* K4SiCN4 (C2/m): rMS-RPBEl (remark: doubtful: the cell and its end members may not have kept one structure) energy of mixing ΔE_mix (reference states: K₂CN₂ and K₂SiN₂, both in space group C2/m) 20.49 meV per atom